Simulation summary

## In6Se5S, 2D slab, +2% in-plane biaxial strain
DFT-r2SCAN results
remark: doubtful
hole mass (harmonic mean over directions): 7.053 m_e

## Sc2Ge2Te5 (P-3m1)
r²SCAN+rVV10 results
hole mass (harmonic mean over directions): 0.617 m_e

## SnGe2SiO8 (P2)
SCAN results
remark: doubtful
hole mass (harmonic mean over directions): 2.097 m_e

## cristobalite-type BPO4 (I-4), -1.5% strain applied along the [110] axis
RPBE results
remark: doubtful
hole mass (harmonic mean over directions): 3.796 m_e

## SnSi11 (Cm)
LAK results
hole mass (harmonic mean over directions): 0.329 m_e

## ScGe2SbTe5 (P3m1)
PBE+rVV10L results
hole mass (harmonic mean over directions): 0.177 m_e

## Zn2InAl3O8 (Cm)
DFT (LDA) results
remark: doubtful
hole mass (harmonic mean over directions): 1.215 m_e

## cubic BaZrO3 (Pm-3m), 9 GPa
DFT-PBE results
remark: doubtful
hole mass (harmonic mean over directions): 1.179 m_e

## Cs2O (R-3m), +4.5% shear strain between [0001] and [1-100]
GLLB-SC results
remark: doubtful
hole mass (harmonic mean over directions): 3.313 m_e

## HfZrSi2O8 (I-4m2)
DFT-PBE results
hole mass (harmonic mean over directions): 2.314 m_e

## CdZn3Te4 (P3m1)
DFT-PBE results
hole mass (harmonic mean over directions): 0.214 m_e

## InGa2Al2As5 (Cm)
DFT (LDA) results
hole mass (harmonic mean over directions): 0.072 m_e

## GeSi15 (Amm2), biaxially strained by +1.5% in the (010) plane
revTPSS results
hole mass (harmonic mean over directions): 0.221 m_e

## Bi2S3, sheet, on the lattice of Bi2Se3
DFT-PBE results
hole mass (harmonic mean over directions): 1.385 m_e

## AlB7N8 (Fmm2), 0.5 GPa
GFN1-xTB (tight binding) results
remark: doubtful
hole mass (harmonic mean over directions): 1.025 m_e

## InGa4AlN6 (Cm)
DFT-PBE results
hole mass (harmonic mean over directions): 0.449 m_e

## ZrO2 (P4_2/nmc), 2.5 GPa
DFT-r2SCAN results
remark: doubtful
hole mass (harmonic mean over directions): 1.528 m_e

## InSc3AlN5 (Cm)
DFT-r2SCAN results
hole mass (harmonic mean over directions): 0.642 m_e

## Mg6CdZnO8 (P4/mmm), +2% [001] uniaxial strain, lateral dimensions fixed
DFT-PBE results
hole mass (harmonic mean over directions): 0.646 m_e

## NaAgB2Se4 (I422)
PBE+D3(BJ) results
remark: doubtful
hole mass (harmonic mean over directions): 1.626 m_e

## LiGaO2 (P4_12_12)
optB88-vdW results
hole mass (harmonic mean over directions): 1.736 m_e

## TiSnS4 (P3m1)
DFT (LDA) results
remark: doubtful: the gap is so narrow that the bands may be inverted
hole mass (harmonic mean over directions): 0.703 m_e

## I-AuBr, +3% (001) biaxial strain, out-of-plane dimension fixed
optB88-vdW results
hole mass (harmonic mean over directions): 0.591 m_e
energy relative to the unstrained cell: 5.270 meV/atom
mean in-plane stress, positive in tension: 0.888 GPa

## KRbInNaCl6 (F-43m)
DFT-PBEsol results
remark: doubtful
hole mass (harmonic mean over directions): 1.565 m_e

## Ca2TiSnO6 (Pmm2)
DFT-PBE results
remark: doubtful
hole mass (harmonic mean over directions): 1.562 m_e

## CdHg5Te6 (C2)
DFT (LDA) results
remark: doubtful
hole mass (harmonic mean over directions): 0.867 m_e

## Cs2HgS2 (Pbam), -2.4% biaxial strain in the (010) plane
DFT-PBEsol results
hole mass (harmonic mean over directions): 2.515 m_e
energy relative to the unstrained cell: 3.523 meV/atom
mean in-plane stress, positive in tension: -0.621 GPa

## LaYCu2O4 (C2/m)
DFT-PBE results
hole mass (harmonic mean over directions): 2.012 m_e

## HgZn3Te4 (Cm)
mBJ results
hole mass (harmonic mean over directions): 0.330 m_e

## SnSi7C8 (R3m), +1.2% shear deformation between [0001] and [1-100]
GFN1-xTB (tight binding) results
hole mass (harmonic mean over directions): 1.565 m_e

## KO3Br (R3m), +4.5% shear deformation between [0001] and [11-20]
DFT-PBEsol results
hole mass (harmonic mean over directions): 1.373 m_e
energy relative to the unstrained cell: 1.751 meV/atom
shear stress: 0.720 GPa

## Al8Te2Se5S (Pm)
PBE+D3(BJ) results
hole mass (harmonic mean over directions): 0.411 m_e